Relaxed structures from a DFT study of Ca on Al's site at the threading screw (c-type) dislocation in AlN (P63mc)

They can include metastable forms and reference structures, such as a clean host or a free molecule. Learned potentials proposed many of the starting structures, and made any amorphous part.

The defect in the dipole's cell (Al335CaN336, charge -1), relaxed in r2SCAN:
672
Lattice="17.0646 -18.8737 2.4891 20.2065 18.8737 -2.4891 0 0 9.9566" pbc="T T T"
N 26.642 11.682 -1.416
N 17.379 11.669 -1.328
N 15.845 14.32 -1.317
N 20.459 11.69 -1.203
N 23.552 11.692 -1.233
N 18.91 14.401 -1.1
Al 14.231 9.887 -1.021
N 22.006 14.399 -1.048
Al 26.67 9.881 -0.87
Al 15.802 7.222 -0.821
Al 17.353 9.881 -0.762
Al 15.797 12.534 -0.822
N 20.448 17.102 -0.796
Al 25.118 7.191 -0.741
Al 20.454 9.886 -0.65
Al 23.561 9.888 -0.687
Al 25.119 12.577 -0.673
Al 17.349 4.506 -0.553
Al 18.902 7.19 -0.643
Al 22.01 7.19 -0.616
Al 18.899 12.581 -0.621
Al 22.008 12.582 -0.571
Al 20.457 4.499 -0.461
Al 23.575 4.495 -0.514
Al 17.337 15.267 -0.516
Al 20.451 15.273 -0.389
Al 18.907 1.813 -0.228
Al 22.022 1.81 -0.217
N 4.92 4.49 -0.113
N 31.178 1.853 -0.007
Al 23.533 -0.876 0.12
Al 1.797 0.88 0.088
Al 4.898 0.878 0.09
Al 35.951 0.877 0.135
N 7.983 4.612 0.095
Al 14.114 -0.914 0.201
N 9.336 2.073 0.175
N 32.825 4.512 0.212
Al 26.574 -0.924 0.308
Al 7.944 0.922 0.25
Al 32.753 0.917 0.26
N 9.603 7.208 0.4
Al 15.764 -3.568 0.491
Al 25.082 -3.593 0.532
Al 6.457 3.588 0.48
N 11.164 9.894 0.543
N 11.064 -4.499 0.6
N 11.16 4.506 0.588
N 29.789 -4.504 0.673
Al 29.696 -1.5 0.739
Al 11.066 1.501 0.675
N 29.708 4.503 0.685
Al 12.665 -3.525 0.824
Al 7.98 6.349 0.806
N 12.712 7.206 0.761
Al 26.601 -6.344 0.895
Al 31.308 3.526 0.901
Al 9.448 3.772 0.884
N 28.186 7.193 0.883
N 14.263 9.9 0.881
Al 28.075 -3.769 0.956
N 12.873 1.969 1.04
N 26.63 9.878 1.028
N 7.977 -4.487 1.056
N 31.504 -1.965 1.105
N 26.622 4.489 1.129
N 14.282 4.558 1.098
N 15.819 7.213 1.079
N 17.363 9.9 1.136
N 15.807 12.6 1.072
Al 11.132 -6.283 1.178
N 9.563 -1.738 1.222
Al 11.117 6.306 1.167
N 25.083 7.189 1.155
N 23.54 9.896 1.213
N 25.089 12.594 1.229
Al 9.571 -8.988 1.32
Al 29.74 -6.299 1.272
N 4.9 -4.479 1.348
N 28.199 1.739 1.29
N 17.348 4.478 1.347
Al 29.78 6.283 1.284
N 18.903 7.185 1.257
N 21.996 7.186 1.285
Al 12.674 8.999 1.319
N 20.451 9.895 1.25
N 18.905 12.605 1.278
N 21.997 12.6 1.328
N 20.445 4.477 1.44
N 23.545 4.48 1.388
N 17.348 15.309 1.375
Al 9.566 -3.619 1.511
N 6.429 -1.781 1.528
Al 28.22 8.983 1.469
Al 14.221 11.689 1.476
N 20.447 15.299 1.509
Al 8.017 -6.3 1.552
Al 31.33 -3.681 1.634
N 34.4 -1.752 1.632
N 15.769 1.756 1.582
N 25.071 1.782 1.575
Al 28.209 3.62 1.586
Al 12.702 3.688 1.56
Al 14.236 6.347 1.577
Al 26.663 6.3 1.642
Al 15.788 9.007 1.624
N 3.348 -1.776 1.669
N 18.883 1.776 1.673
N 21.99 1.777 1.685
Al 25.105 8.984 1.722
Al 17.338 11.689 1.75
Al 26.652 11.652 1.668
Al 15.761 14.389 1.737
Al 17.335 6.299 1.816
Al 18.894 8.989 1.803
Al 22.001 8.989 1.838
Al 23.554 11.683 1.845
Al 6.469 -3.613 1.917
Al 15.772 3.611 1.917
Al 20.446 6.294 1.917
Al 23.555 6.296 1.866
Al 20.445 11.686 1.873
N 17.302 -0.919 1.992
N 20.43 -0.913 1.985
N 23.541 -0.917 2.024
N 1.793 0.914 1.988
N 4.902 0.92 1.996
N 35.939 0.922 2.03
Al 25.11 3.614 1.97
Al 18.88 14.382 1.976
Al 21.999 14.377 2.029
Al 3.357 -3.604 2.077
N 14.086 -0.962 2.119
N 7.954 0.929 2.114
Al 18.885 3.604 2.079
Al 21.998 3.605 2.095
Al 32.766 -0.952 2.249
Al 7.886 -0.896 2.222
N 26.582 -0.932 2.171
Al 10.672 -0.717 2.203
Al 14.133 0.955 2.189
N 32.726 0.965 2.178
N 18.864 -14.391 2.329
N 18.873 -3.598 2.26
N 22.002 -3.591 2.276
Al 4.893 -0.917 2.337
Al 29.311 0.719 2.268
Al 17.317 0.917 2.338
Al 26.524 0.894 2.278
Al 20.434 17.066 2.275
N 15.733 -14.391 2.418
N 20.465 -6.262 2.418
N 15.739 -3.595 2.384
N 25.108 -3.611 2.436
Al 1.796 -0.915 2.376
Al 35.951 -0.914 2.374
Al 20.433 0.916 2.373
Al 23.532 0.919 2.366
N 10.98 0.999 2.436
N 6.489 3.595 2.385
N 17.305 -11.728 2.493
N 20.431 -11.719 2.464
N 22.02 -8.956 2.525
N 17.283 -6.266 2.467
N 23.559 -6.291 2.537
N 29.608 -0.998 2.499
N 23.526 -11.647 2.604
N 15.726 -8.978 2.601
N 18.873 -8.984 2.566
N 14.195 -11.674 2.691
N 25.115 -8.991 2.729
N 14.196 -6.328 2.689
N 12.63 -3.672 2.729
Al 15.736 -1.753 2.728
Al 18.871 -1.772 2.667
Al 21.986 -1.769 2.687
Al 3.349 1.773 2.673
N 9.56 3.692 2.742
N 8.043 6.317 2.705
N 26.655 -6.32 2.794
N 28.183 -3.692 2.814
Al 25.068 -1.779 2.82
Al 6.441 1.769 2.775
Al 34.375 1.751 2.78
N 31.274 3.676 2.806
Al 17.311 -15.3 2.872
Al 20.42 -15.3 2.852
N 12.626 -8.987 2.879
Al 20.441 -4.459 2.917
N 9.634 8.986 2.884
Al 14.202 -15.303 3.041
Al 18.874 -12.601 3.031
N 11.069 -11.675 2.994
Al 18.881 -7.117 3.035
Al 17.317 -4.46 2.969
Al 23.535 -4.476 3.002
Al 9.496 1.848 3.046
Al 4.92 4.45 2.969
Al 15.765 -12.609 3.14
Al 21.975 -12.599 3.085
Al 17.278 -9.926 3.112
Al 20.479 -9.913 3.073
Al 21.98 -7.171 3.097
N 11.076 -6.297 3.078
Al 28.125 -1.848 3.109
N 11.167 6.279 3.068
Al 23.522 -9.866 3.228
N 9.525 -8.986 3.216
Al 15.788 -7.199 3.19
N 29.783 -6.277 3.172
Al 14.24 -4.531 3.173
Al 7.98 4.518 3.226
Al 32.883 4.53 3.249
N 29.727 6.301 3.185
N 12.722 8.975 3.219
Al 14.223 -9.884 3.329
Al 25.073 -7.196 3.279
Al 26.604 -4.517 3.297
Al 12.724 -1.953 3.319
Al 12.668 -12.582 3.377
N 9.419 -3.724 3.38
Al 31.365 1.954 3.387
N 28.181 8.992 3.369
N 14.268 11.678 3.374
Al 26.638 -9.874 3.474
Al 12.676 -7.199 3.473
N 7.952 -6.329 3.453
N 31.297 -3.524 3.532
N 12.673 3.529 3.457
N 28.068 3.727 3.455
N 14.254 6.276 3.472
N 26.605 6.334 3.543
Al 9.571 7.195 3.471
N 15.814 8.98 3.521
Al 11.118 -9.893 3.622
Al 28.187 -7.186 3.586
N 25.077 8.997 3.622
Al 11.137 9.892 3.626
N 17.368 11.682 3.645
N 26.632 11.672 3.569
N 15.834 14.386 3.619
Al 11.1 -4.511 3.665
Al 11.075 4.5 3.686
N 17.351 6.273 3.715
N 18.908 8.978 3.702
N 21.997 8.986 3.739
N 23.547 11.699 3.746
Al 9.566 -7.207 3.837
Al 29.701 -4.494 3.77
N 6.424 -3.58 3.826
N 10.957 -1.37 3.802
N 15.789 3.571 3.808
Al 29.744 4.511 3.752
N 20.446 6.277 3.816
N 23.535 6.282 3.768
N 20.456 11.691 3.775
N 29.602 1.369 3.868
N 25.074 3.584 3.88
Al 12.666 7.193 3.851
N 18.909 14.396 3.879
N 22.008 14.402 3.93
N 3.336 -3.577 3.976
N 18.889 3.58 3.977
N 21.985 3.58 3.994
Al 28.214 7.205 3.953
Al 14.231 9.886 3.96
N 7.9 -0.874 4.07
N 14.124 0.88 4.104
N 26.546 0.875 4.127
Al 26.658 9.878 4.112
Al 15.791 12.575 4.132
Al 7.966 -4.595 4.173
Al 9.285 -2.057 4.206
N 4.877 -0.884 4.236
N 32.754 -0.871 4.165
N 17.311 0.891 4.23
Al 14.199 4.491 4.152
Al 26.611 4.595 4.246
Al 15.778 7.193 4.156
Al 25.091 7.22 4.239
Al 17.342 9.883 4.211
N 20.465 17.101 4.176
Al 31.087 -1.765 4.33
N 1.786 -0.887 4.275
N 35.94 -0.882 4.267
N 20.431 0.893 4.271
N 23.525 0.891 4.266
Al 12.457 1.772 4.261
Al 27.929 2.057 4.271
Al 18.887 7.189 4.332
Al 20.447 9.887 4.328
Al 23.551 9.897 4.293
Al 25.116 12.582 4.306
Al 4.899 -4.505 4.426
Al 17.317 4.497 4.422
Al 21.995 7.195 4.363
Al 18.897 12.579 4.356
Al 22.005 12.585 4.407
Al 20.436 4.5 4.516
Al 23.542 4.506 4.467
Al 17.345 15.263 4.461
N 15.793 -1.79 4.622
N 18.898 -1.785 4.564
N 22.029 -1.779 4.586
N 3.377 1.798 4.574
Al 15.709 1.809 4.601
Al 20.456 15.273 4.586
Al 6.429 -1.812 4.666
N 25.162 -1.801 4.723
Al 34.341 -1.803 4.652
N 6.521 1.796 4.678
Al 18.866 1.812 4.743
Al 25.072 1.816 4.712
N 34.438 1.813 4.677
N 17.307 -15.277 4.772
N 20.426 -15.278 4.754
N 20.484 -4.42 4.812
Al 3.341 -1.811 4.753
Al 21.982 1.814 4.768
N 14.172 -15.283 4.935
N 18.876 -12.586 4.935
N 17.056 -10.048 4.941
N 20.708 -10.034 4.899
N 18.887 -6.872 4.857
N 23.584 -4.487 4.907
N 17.298 -4.428 4.863
N 9.704 1.851 4.904
N 4.943 4.478 4.873
N 15.713 -12.643 5.034
N 22.03 -12.636 4.981
N 22.004 -7.18 5.002
N 28.346 -1.852 4.969
N 23.624 -9.878 5.125
N 15.789 -7.223 5.094
N 14.257 -4.602 5.071
Al 17.348 -0.872 5.063
Al 20.454 -0.875 5.061
Al 23.577 -0.866 5.11
Al 1.817 0.88 5.067
Al 4.934 0.876 5.08
Al 35.989 0.88 5.102
N 8.062 4.508 5.117
N 32.904 4.612 5.147
Al 17.306 -17.1 5.176
N 14.132 -9.879 5.226
N 25.127 -7.194 5.177
N 26.699 -4.51 5.189
N 12.908 -2.063 5.154
Al 14.296 -0.906 5.227
Al 26.769 -0.918 5.237
Al 8.132 0.917 5.181
N 31.55 2.073 5.221
N 12.63 -12.546 5.267
Al 18.893 -3.563 5.329
Al 32.943 0.923 5.29
Al 18.871 -14.401 5.404
N 12.637 -7.197 5.376
Al 22.022 -3.545 5.361
N 9.617 7.193 5.37
Al 15.753 -14.432 5.504
Al 20.477 -11.723 5.545
N 11.062 -9.887 5.523
Ca 18.884 -8.969 5.52
N 28.245 -7.198 5.485
Al 17.337 -6.216 5.547
Al 20.447 -6.207 5.5
Al 15.771 -3.559 5.456
Al 25.114 -3.574 5.528
Al 6.482 3.571 5.477
N 11.167 9.884 5.525
Al 17.278 -11.736 5.577
Al 22.035 -9.002 5.62
Al 23.545 -6.275 5.615
N 11.082 -4.496 5.565
N 11.181 4.5 5.58
Al 23.526 -11.676 5.682
Al 15.74 -9.029 5.699
N 9.531 -7.196 5.738
N 29.813 -4.502 5.664
Al 11.178 -1.494 5.653
Al 29.822 1.5 5.72
N 29.728 4.506 5.652
N 12.709 7.191 5.747
Al 14.221 -11.68 5.754
Al 25.116 -8.981 5.817
Al 14.267 -6.344 5.776
Al 9.582 3.525 5.804
Al 8.02 6.292 5.776
Al 26.648 -6.288 5.866
Al 12.794 -3.766 5.86
Al 28.213 -3.524 5.879
Al 31.442 3.77 5.936
N 28.184 7.21 5.854
N 14.266 9.881 5.858
Al 12.646 -8.989 5.964
N 9.371 -1.96 6.019
N 14.27 4.488 6.035
N 26.64 9.902 6.011
N 15.847 12.54 6.033
Al 11.117 -11.679 6.08
Al 11.127 -6.297 6.143
N 7.963 -4.55 6.077
N 28.014 1.965 6.084
N 15.813 7.188 6.052
N 25.079 7.213 6.14
N 17.372 9.874 6.11
N 12.684 1.74 6.202
N 26.61 4.557 6.15
Al 11.116 6.284 6.157
N 18.906 7.178 6.233
N 20.456 9.891 6.229
N 23.543 9.905 6.193
N 25.102 12.606 6.205
Al 9.563 -8.989 6.297
Al 29.74 -6.281 6.263
N 4.899 -4.471 6.326
N 31.32 -1.738 6.271
N 17.348 4.479 6.325
Al 29.777 6.304 6.251
N 21.997 7.186 6.264
Al 12.678 8.986 6.298
N 18.918 12.593 6.258
N 22.006 12.602 6.307
N 20.45 4.475 6.418
N 23.546 4.476 6.367
Al 28.226 8.998 6.448
Al 14.238 11.668 6.443
N 17.381 15.293 6.37
Al 9.543 -3.679 6.538
N 15.819 1.782 6.505
Al 12.682 3.62 6.49
Al 14.231 6.301 6.531
N 20.469 15.298 6.485
Al 8.009 -6.339 6.555
Al 31.311 -3.618 6.565
N 34.45 -1.778 6.556
N 6.477 -1.749 6.562
N 18.901 1.776 6.645
N 25.12 1.753 6.609
Al 28.188 3.682 6.612
Al 26.659 6.345 6.645
Al 15.789 8.987 6.597
Al 26.676 11.687 6.646
N 3.365 -1.77 6.654
N 22.008 1.773 6.67
Al 25.109 9.005 6.705
Al 17.362 11.652 6.728
Al 15.844 14.279 6.736
Al 17.338 6.296 6.794
Al 23.559 6.297 6.845
Al 18.902 8.978 6.781
Al 22.007 8.989 6.817
Al 23.566 11.691 6.823
Al 6.474 -3.605 6.897
Al 15.78 3.614 6.895
Al 20.45 6.291 6.895
Al 20.458 11.681 6.853
N 17.346 -0.921 6.971
N 20.458 -0.916 6.964
N 23.584 -0.922 7.006
N 1.819 0.919 6.968
N 4.944 0.926 6.975
N 35.984 0.925 7.007
Al 25.118 3.609 6.95
Al 18.913 14.37 6.957
Al 22.018 14.378 7.007
N 17.325 -17.072 7.076
Al 3.361 -3.6 7.059
N 14.295 -0.929 7.094
N 8.156 0.973 7.101
Al 18.892 3.604 7.054
Al 22.005 3.602 7.077
N 18.89 -3.601 7.235
N 26.79 -0.973 7.156
Al 8.111 -0.948 7.17
Al 30.211 -0.715 7.25
Al 11.578 0.719 7.184
Al 14.365 0.895 7.205
Al 26.751 0.949 7.226
N 32.937 0.933 7.153
N 18.88 -14.388 7.306
N 22.015 -3.599 7.262
Al 4.93 -0.911 7.32
Al 32.997 -0.893 7.26
Al 35.99 -0.913 7.348
Al 17.356 0.916 7.313
Al 20.474 17.064 7.26
N 15.761 -14.385 7.404
N 20.439 -6.288 7.417
N 15.765 -3.605 7.364
N 25.131 -3.613 7.423
N 11.266 -0.997 7.417
Al 1.815 -0.911 7.355
Al 20.453 0.914 7.351
Al 23.57 0.915 7.352
N 6.5 3.608 7.371
N 17.314 -11.693 7.491
N 20.446 -11.691 7.461
N 22.001 -8.993 7.532
N 17.329 -6.289 7.465
N 23.563 -6.295 7.514
N 29.909 1.001 7.482
N 23.556 -11.685 7.581
N 15.763 -8.996 7.61
Al 18.899 -1.777 7.646
Al 3.376 1.778 7.65
N 14.214 -11.648 7.657
N 25.122 -8.999 7.711
N 14.216 -6.318 7.676
N 12.689 -3.691 7.719
Al 22.011 -1.774 7.666
Al 6.507 1.762 7.711
N 9.613 3.679 7.709
N 8.043 6.333 7.668
Al 20.434 -15.301 7.832
N 18.878 -8.993 7.766
N 26.669 -6.335 7.757
N 28.241 -3.68 7.783
Al 15.81 -1.775 7.753
Al 25.14 -1.764 7.756
Al 34.452 1.78 7.802
N 31.336 3.695 7.794
Al 17.331 -15.298 7.853
N 12.629 -8.976 7.862
Al 17.34 -4.474 7.936
Al 20.444 -4.472 7.888
Al 4.921 4.471 7.946
Al 14.226 -15.285 8.005
Al 18.883 -12.594 7.996
N 11.083 -11.662 7.983
N 11.083 -6.273 8.044
Al 23.548 -4.477 7.985
Al 12.752 -1.847 8.023
Al 15.777 -12.594 8.101
Al 21.986 -12.603 8.053
Al 20.439 -9.896 8.134
Al 18.887 -7.178 8.098
Al 21.982 -7.183 8.06
Al 31.394 1.851 8.091
N 11.166 6.301 8.058
Al 17.329 -9.901 8.169
Al 23.535 -9.891 8.189
N 9.529 -8.967 8.197
Al 15.803 -7.199 8.161
Al 25.08 -7.201 8.249
N 29.788 -6.303 8.164
Al 14.269 -4.519 8.201
Al 26.633 -4.535 8.227
Al 8.005 4.536 8.156
N 29.735 6.281 8.15
N 12.717 8.985 8.196
Al 14.23 -9.872 8.294
Al 9.522 1.958 8.298
Al 32.915 4.522 8.278
N 28.191 8.981 8.347
N 14.27 11.672 8.344
Al 12.708 -12.528 8.363
Al 12.683 -7.187 8.447
N 7.993 -6.27 8.45
N 31.451 -3.728 8.434
N 9.574 -3.522 8.435
Al 28.154 -1.956 8.363
N 12.825 3.729 8.36
N 14.293 6.331 8.432
Al 26.641 -9.89 8.451
N 28.222 3.527 8.509
N 26.648 6.278 8.539
Al 9.567 7.198 8.454
N 15.824 8.995 8.497
Al 11.12 -9.877 8.604
Al 28.19 -7.196 8.569
Al 11.145 4.514 8.645
N 25.094 8.983 8.602
Al 11.124 9.885 8.602
Al 11.172 -4.495 8.663
Al 29.774 -4.512 8.73
Al 29.818 4.498 8.748
N 17.365 6.281 8.697
N 23.551 6.273 8.744
N 18.916 8.975 8.682
N 22.004 8.982 8.717
Al 9.584 -7.186 8.828
N 6.458 -3.564 8.787
N 29.917 -1.372 8.845
N 11.287 1.376 8.78
N 15.822 3.583 8.804
N 25.107 3.568 8.841
N 20.459 6.275 8.795
Al 12.68 7.207 8.817
Al 28.234 7.191 8.943
N 3.359 -3.575 8.957
N 18.912 3.579 8.953
N 22.008 3.577 8.975
Al 8.049 -4.486 9.131
N 8.121 -0.869 9.084
N 32.973 -0.875 9.107
N 14.345 0.879 9.05
N 26.764 0.87 9.14
Al 31.591 -2.058 9.25
Al 9.79 -1.765 9.239
N 4.936 -0.882 9.212
N 35.998 -0.883 9.247
N 17.37 0.887 9.212
N 20.462 0.889 9.25
N 23.581 0.885 9.244
Al 12.96 2.062 9.185
Al 26.694 4.489 9.203
Al 14.281 4.598 9.151
N 1.818 -0.886 9.253
Al 28.43 1.767 9.305
Al 4.931 -4.492 9.402
N 18.87 -1.796 9.548
N 3.35 1.8 9.548
Al 6.538 -1.804 9.581
N 21.991 -1.796 9.562
N 6.443 1.813 9.606
Al 15.818 1.815 9.643
Al 25.179 1.806 9.629
N 20.438 -15.271 9.732
Al 3.382 -1.808 9.724
N 15.725 -1.792 9.653
N 25.079 -1.818 9.651
Al 34.45 -1.811 9.692
N 34.361 1.799 9.703
N 17.321 -15.269 9.753
N 17.303 -4.475 9.837
N 20.437 -4.475 9.787
N 14.204 -15.262 9.908
N 18.877 -12.585 9.897
N 23.551 -4.501 9.884
N 12.542 -1.849 9.881
N 15.751 -12.582 10.001
N 22.002 -12.59 9.952
N 20.463 -9.901 10.039
N 21.995 -7.183 9.959
N 18.874 -7.149 10.003
Al 20.431 -0.878 10.041
N 17.292 -9.902 10.073
N 23.556 -9.887 10.085
N 15.754 -7.188 10.057
N 25.093 -7.227 10.149
N 26.614 -4.613 10.123
N 14.183 -4.507 10.092
Al 17.314 -0.874 10.054
Al 17.331 -17.094 10.16
N 14.187 -9.876 10.191
N 27.968 -2.074 10.196
N 12.658 -12.55 10.263
N 12.63 -7.192 10.345
Al 18.876 -3.572 10.316
Al 21.986 -3.569 10.334
Al 18.88 -14.395 10.383
N 26.676 -9.889 10.351
Al 15.775 -14.394 10.473
Al 20.434 -11.708 10.539
N 11.08 -9.886 10.5
N 28.227 -7.206 10.471
Al 17.313 -6.258 10.544
Al 20.444 -6.257 10.494
Al 17.325 -11.709 10.567
Al 18.879 -8.981 10.562
Al 21.995 -8.97 10.603
Al 23.528 -6.284 10.591
Al 14.24 -11.67 10.749
Al 23.518 -11.674 10.659
Al 15.765 -8.977 10.682
N 9.537 -7.191 10.724
Al 25.075 -9.002 10.788
Al 14.228 -6.291 10.753
Al 12.672 -8.984 10.938
Al 11.125 -11.681 11.053
N 17.296 -17.075 12.06
